Calculated properties

crystal; symmetry; case; functional; electronic DOS in a window of about ±0.4 eV centered on the Fermi energy [states/eV per atom]
Chevrel-phase LaMo6Se8; -; phosphorus-on-selenium substitution (PSe) (4-fold site), 1/16 substitution; r²SCAN+SOC; 0.349
tin germanide SnGe11; Pm, monoclinic; -; r²SCAN; 0.041